Simulation summary

formula	space group	functional	remark	calculated energy band gap [eV]
C16H18N4S2	P21/c	HSE06	-	3.03
CsRbK2Sb2O5	Cm	r2SCAN	-	3.24
Pt₆VSb	P4/mmm, #123	r2SCAN	-	0.00
OsCs₂Br₅Cl	I4mm, #107	HSE06	-	1.44
C14H20FNOS	P21	r2SCAN+rVV10	-	3.80
Cu2Ti3O8	C2/m	HSE06	-	3.61
HfBi₂CaO₆	R3, #146	HSE06	-	4.28
TaZr₇	Fm3̄m, #225	r2SCAN	-	0.00
Nb3Mo(PO4)6	R3	HSE06	-	1.70
Na2FeSnF6	P1	HSE06	-	3.42
Ga₃Pt₃Y	R3̄, #148	r2SCAN	-	0.00
Rb2NaPuCl6	P21/c	HSE06	-	3.71
ErSm₂CeN₄	P2/m, #10	HSE06	4f levels left out	0.00
V₃ZnCs₂F₁₂	R3̄m, #166	HSE06	-	0.00
C₁₆H₁₃BrFN₃O₂S	P1̄, #2	r2SCAN+rVV10	-	2.24
Ba3Sr2Cl10	R-3m	HSE06	-	6.69